- Al3 Os2 [I4/mmm], chlorine-for-aluminum substitution, Al site with multiplicity 2 and Wyckoff letter a: RPBE (remark: not checked against measurements) formation energy relative to the most stable Cl site in the extreme Os-rich limit, where a native defect has zero formation energy 1.42 eV, formation energy relative to the most stable Cl site in the extreme Al-rich limit, where a native defect has zero formation energy 2.50 eV, E_f − E_f,min for Cl sites at mid-range chemical potentials 1.42 eV